Computed values

## Ta2Ni12AlGa (I4/mmm)
GGA-PBEsol results
mass density: 10.59 g/cm3
⟨dNN⟩: 2.512 Å
unit-cell parameter a: 5.068 Å
cell parameter along the c axis: 14.20 Å
average distance from the Ni site to its 12 nearest neighbors: 2.526 Å